First-principles data

Within r2SCAN, K2NbO2F3 [Pnma, orthorhombic] is found to have an electron mass (along b) of 0.50 m_e.
Pd3Cu3Zn2 [Pmmm, orthorhombic] was studied in r2SCAN, where its reflectance (450 nm) equals 59 %, its reflectance (550 nm) equals 62 %, its reflectance (633 nm) equals 63 % and its reflectance (650 nm) equals 64 %.
CsGaSe2-mC64 [C2/c] was studied in r2SCAN, where its r2SCAN gap without the coupling equals 2.47 eV.
Within r²SCAN+rVV10, MnZn4Po5 [I-4] is found to have a mean Bader charge (Mn) of 0.87 e, a mean Bader charge (Zn) of 0.48 e and a mean Bader charge (Po) of -0.56 e.
MgNb3Se6 [P6322, hexagonal] was studied in r2SCAN, where its colour CIELAB (L*) equals 68, its colour CIELAB (a*) equals 0.00, its colour CIELAB (b*) equals -5 and its colour CIELAB (C*) equals 5.
UFeGa [P-62m] was studied in r2SCAN, where its states at Fermi level with spin-orbit coupling equals 1.19 per eV per atom.
Ce3AlCrS7 [P63, hexagonal] was studied in r2SCAN, where its electrons per atom (filled shells, S 3p) equals 4.7 and its band centre from the Fermi level (filled shells, S 3p) equals -3.94 eV.
Sr2PdAl7 [P-4m2] was studied in r2SCAN (remark: metallic, and in good metals electrons carry most of the heat), where its bulk over shear modulus equals 2.05, its longitudinal sound speed equals 5.39 km/s, its transverse sound speed equals 2.93 km/s, its mean sound speed equals 3.27 km/s, its Debye temperature equals 350 K and its minimum lattice thermal conductivity equals 0.81 W/(m K).